- diamond cubic Si (space group Fd-3m, #227), Sb_Si-v_Si complex, S = 1/2 center, net charge -2, point symmetry ~D3d: HSE06 (remark: probably depends on the cell's size; sensitive to the k-mesh) total spin population on the Sb atoms 0.07 electrons, total spin population on the Si atoms 0.93 electrons